We ran r2SCAN on La8O5N3 (space group R-3m) and found that its absorptive part of the interband relative permittivity at 3 eV is 1.4 and its absorptive part of the interband relative permittivity at 5 eV is 2.2.